Simulation summary

With HSE06 (partly with r2SCAN force constants) + T-matrix and Boltzmann transport, we obtain for Co substituting for C (Co$_{\mathrm{C}}$) in 3C-carborundum (space group F$\bar{4}$3m, no. 216) (defect charge +2, 1 unpaired spin, Co shifted off its lattice site, akin to an interstitial-vacancy complex, no phonon scattering by electrons or holes, 1E20 defects/cc) (remark: the same calculation in r2SCAN missed its lab check on dopants that give free carriers; the defect's scattering is probably a little low; leaves out scattering by the defect's spin or reorientation; may not be converged in the phonon mesh; from a small supercell, whose images affect the defect strongly; rough, as a distortion around the defect is nearly unstable) a lattice thermal conductivity κ$_{L}$ at 300 K including only the force-constant perturbation of the defect of 167 W/m-K.
Calculations on Sc on In's site in ZnInGaO4 (space group R3m) (ordered model, neutral, 1e20 defects/cm³) with PBEsol (partly with r2SCAN force constants) + T-matrix and Boltzmann transport (remark: the same calculation in r2SCAN missed its lab check; the real, disordered material conducts heat much less well) yield a lattice thermal conductivity along the c axis at 300 K of 16.0 W/m-K.
With PBEsol (partly with r2SCAN force constants) + T-matrix and Boltzmann transport, we obtain for Co substituting for Hf (Co$_{\mathrm{Hf}}$) in m-hafnium(IV) oxide (1 × 10^20 defects per cm^3, each with charge -2 and 3 unpaired electrons, no scattering by free carriers, mean over crystal directions) (remark: the same calculation in r2SCAN missed its lab check on dopants that give free carriers; leaves out scattering by the defect's spin or reorientation; the host's anharmonic force constants fit less well than usual) a κ$_{lat}$ at 300 K with the defects modeled as pure mass disorder of 12.5 W/m-K.
Calculations on Cl substituting for O (Cl$_{\mathrm{O}}$) in corundum-type gallium sesquioxide (defect charge +1, conc. 1E20 cm-3, w/o free-carrier scattering, directional avg.) with PBEsol (partly with r2SCAN force constants) + T-matrix and Boltzmann transport (remark: the same calculation in r2SCAN missed its lab check on dopants that give free carriers) yield a κ$_{lat}$ at 300 K with the defects modeled as pure mass disorder of 15.2 W/m-K.
Calculations on As substituting for N (As$_{\mathrm{N}}$) in β-trisilicon tetranitride (defect in charge state -2 on the 6h N site, As in off-site relaxation, free carriers not counted as phonon scatterers, 1×10²⁰ cm⁻³, directional average) with HSE06 (partly with r2SCAN force constants) + T-matrix and Boltzmann transport (remark: the same calculation in r2SCAN missed its lab check on dopants that give free carriers; the defect's scattering is probably a little low; may not be converged in the phonon mesh; this method makes the pure crystal's conductivity far too high) yield a κ$_{ph}$ at 300 K for a 20 nm phonon-boundary scattering length of 14.7 W/m-K, a κ$_{ph}$ at 300 K for a 100 nm phonon-boundary scattering length of 24.3 W/m-K and a κ$_{ph}$ at 300 K for a 1000 nm phonon-boundary scattering length of 37.5 W/m-K.
With HSE06 (partly with r2SCAN force constants) + T-matrix and Boltzmann transport, we obtain for K on Zn's site in wurtzite ZnO (space group P63mc) (charge -1, no free-carrier scattering, averaged over directions) (remark: the same calculation in r2SCAN missed its lab check on dopants that give free carriers; the defect's scattering is probably a little low) a lattice thermal conductivity at 300 K for a defect concentration of 1 × 10¹⁷ cm⁻³ of 54.1 W/m-K, a κ$_{ph}$ (T = 300 K, n$_{def}$ = 1 × 10¹⁸ cm⁻³) of 53.6 W/m-K, a κ$_{ph}$ (T = 300 K, n$_{def}$ = 1 × 10¹⁹ cm⁻³) of 49.6 W/m-K, a phonon thermal conductivity at 300 K and a defect density of 1 × 10²⁰ cm⁻³ of 34.7 W/m-K and a κ$_{lat}$(300 K) at a defect concentration of 1×10²¹ cm⁻³ of 14.8 W/m-K.
With PBEsol (partly with r2SCAN force constants) + T-matrix and Boltzmann transport, we obtain for Cr substituting for Al (Cr$_{\mathrm{Al}}$) in aluminium nitride (charge state 0, 3 unpaired spins, defect concentration 1e20 cm⁻³) (remark: the same calculation in r2SCAN missed its lab check; leaves out scattering by the defect's spin or reorientation; from a small supercell, whose images affect the defect strongly; the force constants are rough; sensitive to a small gap between the defect's levels) an in-plane (⊥ c) lattice thermal conductivity at 300 K of 115 W/m-K and a lattice thermal conductivity along the c axis at 300 K of 126 W/m-K.
Calculations on interstitial Pt in zinc-blende InP (space group F-43m) (neutral, 1e20 defects/cm³) with HSE06 (partly with r2SCAN force constants) + T-matrix and Boltzmann transport (remark: the same calculation in r2SCAN missed its lab check; from a small supercell, whose images affect the defect strongly; rough, as an atom is too loosely held to be harmonic) yield a κ$_{ph}$ at 300 K for a 20 nm phonon-boundary scattering length of 3.14 W/m-K, a κ$_{ph}$ at 300 K for a 100 nm phonon-boundary scattering length of 5.53 W/m-K and a κ$_{ph}$ at 300 K for a 1000 nm phonon-boundary scattering length of 8.01 W/m-K.
With HSE06 (partly with r2SCAN force constants) + T-matrix and Boltzmann transport, we obtain for Er replacing In in bixbyite In2O3 (indium site of C2 point symmetry, charge q = +2, scattering from mobile carriers omitted) (remark: the same calculation in r2SCAN missed its lab check on dopants that give free carriers; the defect's scattering is probably a little low) a lattice thermal conductivity at 300 K for a defect concentration of 1 × 10¹⁷ cm⁻³ of 12.8 W/m-K, a κ$_{ph}$ (T = 300 K, n$_{def}$ = 1 × 10¹⁸ cm⁻³) of 12.7 W/m-K, a κ$_{ph}$ (T = 300 K, n$_{def}$ = 1 × 10¹⁹ cm⁻³) of 12.5 W/m-K, a phonon thermal conductivity at 300 K and a defect density of 1 × 10²⁰ cm⁻³ of 10.7 W/m-K and a κ$_{lat}$(300 K) at a defect concentration of 1×10²¹ cm⁻³ of 6.47 W/m-K.
Calculations on substitutional Mn (Mn$_{\mathrm{Si}}$) in elemental silicon (charge state +1, 2 unpaired electrons, free-carrier scattering neglected, defect concentration 1 × 10²⁰ cm⁻³) with PBEsol (partly with r2SCAN force constants) + T-matrix and Boltzmann transport (remark: the same calculation in r2SCAN missed its lab check on dopants that give free carriers; leaves out scattering by the defect's spin or reorientation; from a small supercell, whose images affect the defect strongly; sensitive to a small gap between the defect's levels) yield a κ$_{ph}$ at 300 K for a 20 nm phonon-boundary scattering length of 11.0 W/m-K, a κ$_{ph}$ at 300 K for a 100 nm phonon-boundary scattering length of 19.9 W/m-K and a κ$_{ph}$ at 300 K for a 1000 nm phonon-boundary scattering length of 31.9 W/m-K.
Calculations on Ta substituting for Al (Ta$_{\mathrm{Al}}$) in aluminium arsenide (q = +2, defect density 1×10²⁰ cm⁻³, without phonon-carrier scattering) with r2SCAN + T-matrix and Boltzmann transport (remark: this method missed its lab check on dopants that give free carriers; the defect's scattering is probably a little low) yield a lattice thermal conductivity κ$_{L}$ at 300 K including only the force-constant perturbation of the defect of 44.2 W/m-K.
Calculations on an interstitial O atom (O$_{\mathrm{i}}$) in indium mononitride (q = +1, 1 unpaired spin, defect density 1e20 cm⁻³, without phonon-carrier scattering) with HSE06 (partly with r2SCAN force constants) + T-matrix and Boltzmann transport (remark: the same calculation in r2SCAN missed its lab check on dopants that give free carriers; the defect's scattering is probably a little low; leaves out scattering by the defect's spin or reorientation; from a small supercell, whose images affect the defect strongly; rough, as an atom is too loosely held to be harmonic) yield an in-plane (⊥ c) lattice thermal conductivity at 300 K of 65.1 W/m-K and a lattice thermal conductivity along the c axis at 300 K of 66.5 W/m-K.
Calculations on La on B's site in BN (space group F-43m) (charge +2, no free-carrier scattering, 1e20 defects/cm³) with r2SCAN + T-matrix and Boltzmann transport (remark: this method missed its lab check on dopants that give free carriers) yield a κ$_{lat}$ at 300 K with the defects modeled as pure mass disorder of 324 W/m-K.
Calculations on the Zn vacancy in zinc telluride (q = -2, defect density 1×10²⁰ cm⁻³, without phonon-carrier scattering) with HSE06 (partly with r2SCAN force constants) + T-matrix and Boltzmann transport (remark: the same calculation in r2SCAN missed its lab check on dopants that give free carriers; the defect's scattering is probably a little low; a lower structure may have been missed; this charge state may not be the stable one) yield a κ$_{ph}$ at 300 K for a 20 nm phonon-boundary scattering length of 2.17 W/m-K, a κ$_{ph}$ at 300 K for a 100 nm phonon-boundary scattering length of 3.84 W/m-K and a κ$_{ph}$ at 300 K for a 1000 nm phonon-boundary scattering length of 6.65 W/m-K.
Calculations on substitutional Te (Te$_{\mathrm{Ge}}$) in germanium (q = +1, 1 unpaired spin, defect density 1e20 cm⁻³, without phonon-carrier scattering) with r2SCAN + T-matrix and Boltzmann transport (remark: this method missed its lab check on dopants that give free carriers; leaves out scattering by the defect's spin or reorientation; sensitive to a small gap between the defect's levels) yield a κ$_{lat}$ at 300 K with the defects modeled as pure mass disorder of 51.2 W/m-K and a lattice thermal conductivity κ$_{L}$ at 300 K including only the force-constant perturbation of the defect of 42.0 W/m-K.